DFT results

[rev-vdW-DF2] adsorbed cyclo[CH2CH2CH2CH2CH] species on (011)-oriented, silicon-terminated RhSi (isostructural with MnP, axes chosen so that b < a < c) (remark: this method missed its lab check): energy of formation from CH4(g) and H2(g) = 2.92 eV
[r2SCAN+rVV10//rev-vdW-DF2] Co(iPr-dad) adsorbed on Co/Si-terminated CoSi(100), iPr-dad: 1,4-diisopropyl-1,4-diazabutadiene (remark: the same calculation in rev-vdW-DF2 missed its lab check; the energy of spin polarization is rev-vdW-DF2's; the slab's lower magnetic state isn't used): formation energy relative to Co(s), CH4(g), NH3(g) and H2(g) = 6.92 eV